First-principles data

Calculations on H3SI (R3m) with r2SCAN+rVV10 yield an electron density of states mass of 2.2 m_e, an effective density of conduction states at 300 K of 8e+19 per cm³, a distance to the next conduction band of 0.08 eV, a hole mass of 1.3 m_e, a hole density of states mass of 2.6 m_e and an effective density of valence states at 300 K of 1.1e+20 per cm³.

With r2SCAN+rVV10, we obtain for monoclinic Tl$_{3}$GdS$_{3}$ (P2$_{1}$/m, no. 11) a field gradient Vzz (Gd) of 3.02 ×10²¹ V/m², a field gradient's asymmetry (Gd) of 0.28, a quadrupole coupling size (Gd) of 92.9 MHz and a highest NQR line (Gd) of 47.0 MHz.

Calculations on orthorhombic Cs$_{3}$Ge$_{2}$I$_{4}$Br$_{3}$ (Immm, no. 71) with r2SCAN+rVV10 yield a field gradient Vzz (Ge) of -2.44 ×10²¹ V/m², a field gradient's asymmetry (Ge) of 0.81, a quadrupole coupling size (Ge) of 11.5 MHz and a highest NQR line (Ge) of 1.82 MHz.

Calculations on orthorhombic La$_{12}$GaSi$_{5}$ (Immm, no. 71) with r²SCAN yield an interband ε2 (0.5 eV) of 67, an interband ε2 (0.75 eV) of 47, an interband ε2 (1 eV) of 36, an interband ε2 (1.25 eV) of 34, an interband ε2 (1.5 eV) of 28 and an interband ε2 (2 eV) of 21.

With r2SCAN+U, we obtain for AgPb2PuO6 (R3) a volume of 15.4 Å³/atom.

With r2SCAN+U+rVV10, we obtain for Na2TlMnCl8 (P-1) an energy of formation of -1.38 eV/atom.

With r²SCAN, we obtain for orthorhombic PrRhO$_{3}$ (Pnma, no. 62) a mean Bader charge (Pr) of 2.23 e, a mean Bader charge (Rh) of 1.31 e and a mean Bader charge (O) of -1.18 e.

Calculations on orthorhombic SrAg$_{2}$Te$_{2}$ (Pnma, no. 62) with r2SCAN+rVV10 yield an electron mass (along b) of 0.19 m_e, an electron mass (along a) of 0.48 m_e and an electron mass (along c) of 0.69 m_e.

Calculations on La8In (C2/m) with r²SCAN yield a density of 6.47 g/cm³.

With HSE06, we obtain for monoclinic Ba$_{2}$TiOF$_{6}$ (Cc, no. 9) a calculated band gap of 5.86 eV.

With r²SCAN, we obtain for Na2Nb2(P2O7)3 (P63/m) a mean electron mass of 2.30 m_e.

With r2SCAN+rVV10 shifted to the HSE06 gap, we obtain for monoclinic Tl$_{3}$SmHo$_{2}$S$_{6}$ (C2/m, no. 12) a refractive index at 589 nm (along a) of 2.75, a refractive index at 589 nm (along b) of 2.75 and a refractive index at 589 nm (perpendicular to the ab plane) of 2.84.

Calculations on tetragonal FeRh$_{2}$Pd (P4/mmm, no. 123) with r²SCAN yield a states at the Fermi level of 1.16 per eV per atom.

Calculations on monoclinic AlNSCl$_{3}$ (P2$_{1}$/c, no. 14) with r2SCAN+rVV10 yield a distance to the next valence band of 0.00 eV.

Calculations on monoclinic Au$_{11}$In$_{9}$ (C2/m, no. 12) with r²SCAN yield a mean Bader charge (Au) of -0.61 e and a mean Bader charge (In) of 0.75 e.

With HSE06, we obtain for C11H8N4 (P21/m) a calculated band gap of 1.78 eV.

With r²SCAN, we obtain for CeCuSb2 (P4/nmm) a states at the Fermi level of 0.48 per eV per atom.

Calculations on orthorhombic CaPd$_{3}$Au (Imma, no. 74) with r²SCAN yield a mean Bader charge (Ca) of 1.44 e, a mean Bader charge (Pd) of -0.31 e and a mean Bader charge (Au) of -0.52 e.

Calculations on trigonal Sr$_{2}$(CN$_{2}$)F$_{2}$ (P$\bar{3}$m1, no. 164) with r²SCAN yield an elastic constant (C11) of 98.7 GPa, an elastic constant (C12) of 42.9 GPa, an elastic constant (C13) of 50.2 GPa, an elastic constant (C33) of 126 GPa, an elastic constant (C44) of 4.2 GPa and an elastic constant (C14) of -1.8 GPa.

With r²SCAN, we obtain for cubic BaNi$_{4}$Si$_{12}$ (Im$\bar{3}$, no. 204) a volume of 15.9 Å³/atom.

Calculations on orthorhombic Y$_{3}$Rh$_{7}$P$_{2}$ (Cmmm, no. 65) with r²SCAN yield a mean Bader charge (Y) of 1.77 e, a mean Bader charge (Rh) of -0.69 e and a mean Bader charge (P) of -0.24 e.

Calculations on rock salt PaAs with r²SCAN yield an electrons per atom (filled shells, Pa 6d) of 2.9, an electrons per atom (filled shells, Pa 5f) of 1.7, a band centre from the Fermi level (filled shells, Pa 5f) of -1.11 eV, an electrons per atom (filled shells, As 4s) of 1.3, a band centre from the Fermi level (filled shells, As 4s) of -11.10 eV and an electrons per atom (filled shells, As 4p) of 3.3.

Calculations on orthorhombic RbCoF$_{3}$ (rubidium cobalt fluoride) (Cmcm, no. 63) with r2SCAN+U yield an other spins edge below the valence band top of 0.11 eV and an other spins edge above the conduction band bottom of 0.02 eV.

Calculations on orthorhombic Fr$_{2}$(NO$_{2}$)(NO$_{3}$) (Ima2, no. 46) with r2SCAN shifted to the HSE06 gap yield an onset of direct absorption at 1 per μm of 4.31 eV, a calculated onset above band gap of 0.07 eV, an onset of direct absorption at 10 per μm of 6.33 eV, a direct absorption at 589 nm of 0.00 per μm and an efficiency of an ideal solar cell 0.5 μm thick by direct absorption of 0.0 %.

Calculations on PrCo2Ga8 (Pbam) with r²SCAN yield an energy of formation of -0.34 eV/atom.

With r²SCAN, we obtain for tetragonal MgFeRh$_{14}$ (P4/mmm, no. 123) an energy of formation of -0.08 eV/atom.

Calculations on rhombohedral SrNi$_{2}$Ir (R$\bar{3}$m, no. 166) with r²SCAN yield a sizes of spin moments (with spin-orbit coupling, Ni) of 0.36 μB, a sizes of spin moments (with spin-orbit coupling, Ir) of 0.36 μB and a net spin moment (with spin-orbit coupling) of 0.96 μB per formula unit.

With r²SCAN, we obtain for monoclinic Na$_{2}$InAcF$_{8}$ (P2/m, no. 10) a mean electron mass of 0.66 m_e.

With r2SCAN+rVV10, we obtain for LiTl2TaS4 (C2) a quadrupole coupling size (Ta) of 776 MHz and a highest NQR line (Ta) of 159 MHz.

With r²SCAN, we obtain for La3Al3Sn2 (Cmcm) a colour CIELAB (L*) of 75, a colour CIELAB (a*) of 0.00, a colour CIELAB (b*) of -1 and a colour CIELAB (C*) of 1.

With r²SCAN, we obtain for orthorhombic La$_{2}$NiGe$_{3}$ (Fmmm, no. 69) a plasma frequency of 2.61 eV, a rms Fermi velocity of 3.35 ×10⁵ m/s, a resistivity times mean free path of 25.0 ×10⁻¹⁶ Ω m², a lowest plasma frequency of 2.40 eV, a highest plasma frequency of 2.80 eV and a resistivity times mean free path along best axis of 21.4 ×10⁻¹⁶ Ω m².

With r²SCAN, we obtain for Cs3Pb2CuF9 (C2/m) an energy above hull of 21 meV/atom, a cohesive energy of 3.88 eV/atom, a density of 5.97 g/cm³ and a formation energy with spin-orbit coupling of -2.534 eV/atom.